Relaxed structures from a DFT study of Ta((CH3)3CN)(HN(CH3)2)(NH) adsorbed on N-terminated ε-TaN(10-11)

They can include metastable forms and reference structures, such as a clean host or a free molecule. Learned potentials proposed many of the starting structures, and made any amorphous part.

A slab (C6H17N87Ta85), relaxed in rev-vdW-DF2 with the first 98 atoms held:
195
Lattice="14.9646 0 0 -5.2147 13.088 0 0 0 27.5" pbc="T T F"
N 11.251 1.442 6
N 1.955 3.312 6
N 7.623 5.182 6
N -1.673 7.051 6
N 3.996 8.921 6
N 9.664 10.791 6
N 0.368 12.661 6
Ta 7.607 0.112 6.553
Ta 13.276 1.981 6.553
Ta 3.98 3.851 6.553
Ta 9.648 5.721 6.553
Ta 0.352 7.59 6.553
Ta 6.02 9.46 6.553
Ta -3.276 11.33 6.553
N 3.023 0.073 6.961
Ta 1.599 1.541 6.961
N 8.692 1.943 6.961
Ta 7.267 3.411 6.961
N -0.604 3.812 6.961
Ta -2.029 5.281 6.961
N 5.064 5.682 6.961
Ta 3.64 7.15 6.961
N 10.732 7.552 6.961
Ta 9.308 9.02 6.961
N 1.436 9.422 6.961
Ta 0.012 10.89 6.961
N 7.105 11.291 6.961
Ta 5.68 12.76 6.961
Ta 4.886 1.101 7.369
Ta 10.555 2.971 7.369
Ta 1.259 4.841 7.369
Ta 6.927 6.711 7.369
Ta -2.369 8.58 7.369
Ta 3.3 10.45 7.369
Ta 8.968 12.32 7.369
N -0.182 1.239 7.922
N 5.487 3.109 7.922
N 11.155 4.979 7.922
N 1.859 6.848 7.922
N 7.527 8.718 7.922
N -1.769 10.588 7.922
N 3.9 12.457 7.922
N 6.716 0.673 8.447
N 12.385 2.542 8.447
N 3.089 4.412 8.447
N 8.757 6.282 8.447
N -0.539 8.151 8.447
N 5.129 10.021 8.447
N -4.167 11.891 8.447
Ta 8.741 1.212 9
Ta -0.555 3.081 9
Ta 5.113 4.951 9
Ta 10.782 6.821 9
Ta 1.486 8.69 9
Ta 7.154 10.56 9
Ta -2.142 12.43 9
Ta 12.029 0.772 9.408
N 4.157 1.173 9.408
Ta 2.733 2.641 9.408
N 9.826 3.043 9.408
Ta 8.401 4.511 9.408
N 0.529 4.912 9.408
Ta -0.895 6.381 9.408
N 6.198 6.782 9.408
Ta 4.773 8.251 9.408
N -3.098 8.652 9.408
Ta 10.442 10.12 9.408
N 2.57 10.521 9.408
Ta 1.146 11.99 9.408
N 8.239 12.391 9.408
Ta 0.352 0.332 9.816
Ta 6.02 2.201 9.816
Ta 11.689 4.071 9.816
Ta 2.393 5.941 9.816
Ta 8.061 7.811 9.816
Ta -1.235 9.68 9.816
Ta 4.433 11.55 9.816
N 10.248 0.469 10.369
N 0.952 2.339 10.369
N 6.62 4.209 10.369
N 12.289 6.078 10.369
N 2.993 7.948 10.369
N 8.661 9.818 10.369
N -0.635 11.688 10.369
N 7.85 1.772 10.894
N -1.446 3.642 10.894
N 4.223 5.512 10.894
N 9.891 7.382 10.894
N 0.595 9.251 10.894
N 6.263 11.121 10.894
N -3.033 12.991 10.894
Ta 4.206 0.442 11.447
Ta 9.875 2.312 11.447
Ta 0.579 4.181 11.447
Ta 6.247 6.051 11.447
Ta -3.049 7.921 11.447
Ta 2.619 9.79 11.447
Ta 8.288 11.66 11.447
Ta 5.931 9.345 11.849
N -1.968 9.75 11.848
N 3.697 11.61 11.848
N 14.589 0.401 11.85
Ta 13.176 1.867 11.854
N 5.299 2.262 11.859
Ta 3.885 3.732 11.852
N 10.971 4.129 11.856
Ta 9.557 5.601 11.853
N 1.674 6.001 11.86
Ta 0.266 7.482 11.871
N 7.344 7.875 11.86
Ta -3.378 11.222 11.864
Ta 2.277 13.084 11.853
Ta 1.481 1.44 12.266
Ta 7.153 3.299 12.266
Ta 12.829 5.164 12.268
Ta 3.539 7.031 12.264
Ta 9.197 8.922 12.271
Ta -0.091 10.773 12.285
Ta 5.567 12.646 12.266
N 11.389 1.572 12.796
N 2.095 3.449 12.793
N 7.765 5.312 12.796
N -1.536 7.172 12.786
N 4.146 9.049 12.783
N 9.8 10.925 12.796
N 0.488 12.794 12.787
N 3.3 0.976 13.324
N 8.968 2.828 13.332
N -0.32 4.713 13.345
N 5.353 6.556 13.333
N 7.382 12.184 13.335
N 10.995 8.414 13.373
N 1.745 10.297 13.411
Ta 5.395 1.577 13.938
Ta 11.052 3.466 13.938
Ta 1.756 5.344 13.94
Ta 7.427 7.217 13.933
Ta -1.925 9.007 13.876
Ta 3.821 10.936 13.909
Ta 9.458 12.818 13.923
Ta 8.557 1.023 14.257
N 0.762 1.567 14.323
Ta -0.739 2.914 14.275
N 6.438 3.413 14.324
Ta 4.933 4.76 14.272
N 12.136 5.267 14.338
Ta 10.606 6.588 14.256
N 2.846 7.143 14.329
Ta 1.348 8.475 14.275
N 8.475 9.04 14.328
Ta 6.984 10.393 14.272
N -0.858 10.869 14.295
Ta -2.327 12.31 14.298
N 4.844 12.761 14.325
Ta 11.946 0.743 14.6
Ta 2.659 2.602 14.594
Ta 8.327 4.472 14.589
Ta -0.951 6.359 14.593
Ta 4.714 8.212 14.584
Ta 10.34 10.081 14.653
Ta 1.065 11.888 14.75
N -4.088 11.97 15.134
N 6.832 0.695 15.161
N 12.475 2.56 15.17
N 3.182 4.432 15.163
N 8.85 6.302 15.155
N 5.229 10.042 15.156
N -0.435 8.276 15.339
N -2.921 9.499 15.798
H -3.116 8.54 16.149
Ta -0.849 10.098 16.194
N 0.923 11.021 16.632
H 3.292 12.47 16.931
H 3.631 10.728 17.067
H -3.56 11.447 17.601
C 3.171 11.587 17.574
H 6.382 0.349 17.792
C 1.687 11.329 17.872
H -2.272 12.636 17.863
H 2.046 9.236 18.335
N -1.717 10.63 18.253
C -2.728 11.72 18.26
H -3.147 9.088 18.401
H 3.719 11.77 18.512
C 1.116 12.608 18.514
C 1.627 10.126 18.83
H -0.916 10.963 18.801
H 0.064 12.511 18.825
H -1.492 8.608 18.887
C -2.24 9.415 18.924
H 0.604 9.872 19.15
H -3.091 11.893 19.288
H 1.701 12.879 19.407
H 2.213 10.322 19.741
H -2.487 9.624 19.977

A slab (C6H17N87Ta85), relaxed in rev-vdW-DF2 with the first 98 atoms held:
195
Lattice="14.9646 0 0 -5.2147 13.088 0 0 0 27.5" pbc="T T F"
N 11.251 1.442 6
N 1.955 3.312 6
N 7.623 5.182 6
N -1.673 7.051 6
N 3.996 8.921 6
N 9.664 10.791 6
N 0.368 12.661 6
Ta 7.607 0.112 6.553
Ta 13.276 1.981 6.553
Ta 3.98 3.851 6.553
Ta 9.648 5.721 6.553
Ta 0.352 7.59 6.553
Ta 6.02 9.46 6.553
Ta -3.276 11.33 6.553
N 3.023 0.073 6.961
Ta 1.599 1.541 6.961
N 8.692 1.943 6.961
Ta 7.267 3.411 6.961
N -0.604 3.812 6.961
Ta -2.029 5.281 6.961
N 5.064 5.682 6.961
Ta 3.64 7.15 6.961
N 10.732 7.552 6.961
Ta 9.308 9.02 6.961
N 1.436 9.422 6.961
Ta 0.012 10.89 6.961
N 7.105 11.291 6.961
Ta 5.68 12.76 6.961
Ta 4.886 1.101 7.369
Ta 10.555 2.971 7.369
Ta 1.259 4.841 7.369
Ta 6.927 6.711 7.369
Ta -2.369 8.58 7.369
Ta 3.3 10.45 7.369
Ta 8.968 12.32 7.369
N -0.182 1.239 7.922
N 5.487 3.109 7.922
N 11.155 4.979 7.922
N 1.859 6.848 7.922
N 7.527 8.718 7.922
N -1.769 10.588 7.922
N 3.9 12.457 7.922
N 6.716 0.673 8.447
N 12.385 2.542 8.447
N 3.089 4.412 8.447
N 8.757 6.282 8.447
N -0.539 8.151 8.447
N 5.129 10.021 8.447
N -4.167 11.891 8.447
Ta 8.741 1.212 9
Ta -0.555 3.081 9
Ta 5.113 4.951 9
Ta 10.782 6.821 9
Ta 1.486 8.69 9
Ta 7.154 10.56 9
Ta -2.142 12.43 9
Ta 12.029 0.772 9.408
N 4.157 1.173 9.408
Ta 2.733 2.641 9.408
N 9.826 3.043 9.408
Ta 8.401 4.511 9.408
N 0.529 4.912 9.408
Ta -0.895 6.381 9.408
N 6.198 6.782 9.408
Ta 4.773 8.251 9.408
N -3.098 8.652 9.408
Ta 10.442 10.12 9.408
N 2.57 10.521 9.408
Ta 1.146 11.99 9.408
N 8.239 12.391 9.408
Ta 0.352 0.332 9.816
Ta 6.02 2.201 9.816
Ta 11.689 4.071 9.816
Ta 2.393 5.941 9.816
Ta 8.061 7.811 9.816
Ta -1.235 9.68 9.816
Ta 4.433 11.55 9.816
N 10.248 0.469 10.369
N 0.952 2.339 10.369
N 6.62 4.209 10.369
N 12.289 6.078 10.369
N 2.993 7.948 10.369
N 8.661 9.818 10.369
N -0.635 11.688 10.369
N 7.85 1.772 10.894
N -1.446 3.642 10.894
N 4.223 5.512 10.894
N 9.891 7.382 10.894
N 0.595 9.251 10.894
N 6.263 11.121 10.894
N -3.033 12.991 10.894
Ta 4.206 0.442 11.447
Ta 9.875 2.312 11.447
Ta 0.579 4.181 11.447
Ta 6.247 6.051 11.447
Ta -3.049 7.921 11.447
Ta 2.619 9.79 11.447
Ta 8.288 11.66 11.447
Ta 3.878 3.736 11.846
N 10.955 4.159 11.809
Ta 7.505 0.005 11.855
N 14.584 0.4 11.864
Ta 13.171 1.872 11.863
N 5.298 2.272 11.863
Ta 9.532 5.61 11.857
N 1.668 6.004 11.857
Ta 0.255 7.475 11.851
N 7.342 7.87 11.864
Ta 5.929 9.343 11.855
N -1.962 9.744 11.857
Ta -3.373 11.215 11.855
N 3.705 11.623 11.854
Ta 1.485 1.429 12.266
Ta 7.154 3.315 12.274
Ta 12.837 5.174 12.256
Ta 3.528 7.036 12.268
Ta 9.196 8.91 12.268
Ta -0.102 10.779 12.268
Ta 5.576 12.658 12.269
N 11.392 1.567 12.819
N 2.095 3.441 12.792
N 7.743 5.305 12.816
N -1.53 7.192 12.793
N 4.137 9.05 12.79
N 9.803 10.928 12.797
N 0.509 12.798 12.798
N 3.301 0.96 13.335
N 8.985 2.83 13.324
N -0.316 4.692 13.343
N 5.348 6.565 13.34
N 11.012 8.442 13.329
N 1.715 10.309 13.331
N 7.385 12.187 13.393
Ta 11.061 3.468 13.839
Ta 5.376 1.608 13.947
Ta 1.745 5.337 13.931
Ta 7.445 7.175 13.94
Ta -1.877 9.082 13.934
Ta 3.775 10.947 13.916
Ta 9.458 12.825 13.948
N 0.745 1.566 14.322
Ta -0.768 2.903 14.286
N 6.4 3.427 14.292
Ta 4.914 4.768 14.261
N 12.105 5.3 14.3
Ta 10.606 6.643 14.252
N 2.807 7.159 14.323
Ta 1.313 8.513 14.269
N 8.488 9.009 14.328
Ta 6.982 10.359 14.267
N -0.822 10.901 14.328
Ta -2.318 12.255 14.276
N 4.794 12.756 14.26
Ta 8.579 1.065 14.35
Ta 2.646 2.606 14.595
Ta -0.951 6.35 14.597
Ta 4.703 8.215 14.591
Ta 10.373 10.088 14.594
Ta 1.073 11.966 14.596
Ta 11.879 0.672 14.746
Ta 8.399 4.357 14.69
N 5.22 10.045 15.145
N 6.783 0.693 15.187
N 12.415 2.674 15.237
N 3.169 4.428 15.164
N 8.879 6.26 15.166
N -0.438 8.174 15.159
N -4.075 11.918 15.162
N 8.666 2.919 16.226
Ta 10.657 2.67 16.478
H 12.172 4.81 16.534
N 11.181 0.805 16.714
H 7.907 2.557 16.821
H 4.523 11.544 16.84
N 11.774 4.397 17.406
H 10.128 5.741 17.369
H 6.994 11.476 17.442
H 3.501 12.886 17.428
H 13.535 3.272 17.744
C 4.366 12.246 17.669
C 10.836 0.004 17.908
C 10.918 5.418 18.061
C 12.917 4.01 18.27
C 6.807 12.187 18.261
H 11.518 6.295 18.354
H 7.721 12.782 18.408
H -1.432 4.892 18.512
H 4.119 11.663 18.571
H 9.739 1.674 18.829
H 10.461 4.982 18.961
C 10.565 0.973 19.075
H 12.534 3.576 19.204
H 6.597 11.616 19.18
H 11.467 1.549 19.33
H 10.241 0.429 19.976

A slab (C6H17N87Ta85), relaxed in rev-vdW-DF2 with the first 98 atoms held:
195
Lattice="14.9646 0 0 -5.2147 13.088 0 0 0 27.5" pbc="T T F"
N 11.251 1.442 6
N 1.955 3.312 6
N 7.623 5.182 6
N -1.673 7.051 6
N 3.996 8.921 6
N 9.664 10.791 6
N 0.368 12.661 6
Ta 7.607 0.112 6.553
Ta 13.276 1.981 6.553
Ta 3.98 3.851 6.553
Ta 9.648 5.721 6.553
Ta 0.352 7.59 6.553
Ta 6.02 9.46 6.553
Ta -3.276 11.33 6.553
N 3.023 0.073 6.961
Ta 1.599 1.541 6.961
N 8.692 1.943 6.961
Ta 7.267 3.411 6.961
N -0.604 3.812 6.961
Ta -2.029 5.281 6.961
N 5.064 5.682 6.961
Ta 3.64 7.15 6.961
N 10.732 7.552 6.961
Ta 9.308 9.02 6.961
N 1.436 9.422 6.961
Ta 0.012 10.89 6.961
N 7.105 11.291 6.961
Ta 5.68 12.76 6.961
Ta 4.886 1.101 7.369
Ta 10.555 2.971 7.369
Ta 1.259 4.841 7.369
Ta 6.927 6.711 7.369
Ta -2.369 8.58 7.369
Ta 3.3 10.45 7.369
Ta 8.968 12.32 7.369
N -0.182 1.239 7.922
N 5.487 3.109 7.922
N 11.155 4.979 7.922
N 1.859 6.848 7.922
N 7.527 8.718 7.922
N -1.769 10.588 7.922
N 3.9 12.457 7.922
N 6.716 0.673 8.447
N 12.385 2.542 8.447
N 3.089 4.412 8.447
N 8.757 6.282 8.447
N -0.539 8.151 8.447
N 5.129 10.021 8.447
N -4.167 11.891 8.447
Ta 8.741 1.212 9
Ta -0.555 3.081 9
Ta 5.113 4.951 9
Ta 10.782 6.821 9
Ta 1.486 8.69 9
Ta 7.154 10.56 9
Ta -2.142 12.43 9
Ta 12.029 0.772 9.408
N 4.157 1.173 9.408
Ta 2.733 2.641 9.408
N 9.826 3.043 9.408
Ta 8.401 4.511 9.408
N 0.529 4.912 9.408
Ta -0.895 6.381 9.408
N 6.198 6.782 9.408
Ta 4.773 8.251 9.408
N -3.098 8.652 9.408
Ta 10.442 10.12 9.408
N 2.57 10.521 9.408
Ta 1.146 11.99 9.408
N 8.239 12.391 9.408
Ta 0.352 0.332 9.816
Ta 6.02 2.201 9.816
Ta 11.689 4.071 9.816
Ta 2.393 5.941 9.816
Ta 8.061 7.811 9.816
Ta -1.235 9.68 9.816
Ta 4.433 11.55 9.816
N 10.248 0.469 10.369
N 0.952 2.339 10.369
N 6.62 4.209 10.369
N 12.289 6.078 10.369
N 2.993 7.948 10.369
N 8.661 9.818 10.369
N -0.635 11.688 10.369
N 7.85 1.772 10.894
N -1.446 3.642 10.894
N 4.223 5.512 10.894
N 9.891 7.382 10.894
N 0.595 9.251 10.894
N 6.263 11.121 10.894
N -3.033 12.991 10.894
Ta 4.206 0.442 11.447
Ta 9.875 2.312 11.447
Ta 0.579 4.181 11.447
Ta 6.247 6.051 11.447
Ta -3.049 7.921 11.447
Ta 2.619 9.79 11.447
Ta 8.288 11.66 11.447
Ta 3.882 3.736 11.847
N 10.951 4.158 11.811
Ta 7.509 -0.001 11.851
N 14.581 0.403 11.864
Ta 13.167 1.874 11.861
N 5.302 2.272 11.865
Ta 9.53 5.611 11.856
N 1.668 6.004 11.856
Ta 0.254 7.475 11.852
N 7.342 7.871 11.861
Ta 5.929 9.343 11.855
N -1.961 9.743 11.858
Ta -3.373 11.216 11.854
N 3.709 11.614 11.855
Ta 1.484 1.432 12.268
Ta 7.161 3.323 12.281
Ta 12.833 5.172 12.258
Ta 3.528 7.036 12.268
Ta 9.197 8.913 12.265
Ta -0.102 10.776 12.266
Ta 5.578 12.652 12.266
N 11.387 1.568 12.815
N 2.098 3.443 12.792
N 7.746 5.31 12.818
N -1.532 7.188 12.793
N 4.138 9.047 12.792
N 9.803 10.933 12.795
N 0.508 12.793 12.793
N 3.302 0.961 13.337
N 8.973 2.825 13.341
N -0.314 4.689 13.342
N 5.35 6.565 13.34
N 11.013 8.448 13.326
N 1.715 10.303 13.333
N 7.387 12.189 13.396
Ta 11.039 3.474 13.848
Ta 5.377 1.609 13.938
Ta 1.751 5.336 13.928
Ta 7.452 7.18 13.933
Ta -1.877 9.079 13.935
Ta 3.78 10.937 13.925
Ta 9.453 12.831 13.947
Ta 10.62 6.649 14.248
Ta 8.563 1.019 14.281
N 0.736 1.579 14.322
Ta -0.78 2.91 14.291
N 6.419 3.428 14.305
Ta 4.926 4.765 14.262
N 12.106 5.295 14.296
N 2.808 7.158 14.323
Ta 1.309 8.507 14.27
N 8.487 9.016 14.322
Ta 6.978 10.357 14.267
N -0.824 10.897 14.325
Ta -2.319 12.253 14.275
N 4.808 12.741 14.259
Ta 2.652 2.609 14.595
Ta -0.947 6.34 14.598
Ta 4.705 8.211 14.593
Ta 10.37 10.093 14.592
Ta 1.068 11.954 14.591
Ta 11.861 0.7 14.72
Ta 8.427 4.376 14.753
N 6.801 0.683 15.152
N 3.178 4.431 15.163
N 8.892 6.291 15.154
N -0.443 8.167 15.162
N 5.219 10.042 15.154
N -4.078 11.925 15.158
N 12.391 2.665 15.252
Ta 10.654 2.755 16.515
N 8.746 3.416 16.548
H 12.555 4.558 16.558
N 11.052 0.846 16.669
H 10.509 0.061 17.044
H 6.054 2.998 17.001
H 10.7 5.94 17.295
N 12.032 4.292 17.426
H 6.915 1.519 17.455
H 7.041 5.276 17.555
C 6.726 2.558 17.753
H 13.498 2.829 17.863
C 8.027 3.358 17.853
C 11.443 5.529 17.993
H 12.228 6.281 18.172
C 7.703 4.794 18.291
C 13.026 3.69 18.352
H 8.61 5.409 18.372
H 9.149 1.632 18.619
H -1.163 4.427 18.617
H 6.211 2.566 18.727
C 8.939 2.68 18.895
H 10.951 5.298 18.948
H 9.896 3.227 19.019
H 12.516 3.355 19.266
H 7.191 4.788 19.266
H 8.469 2.663 19.89
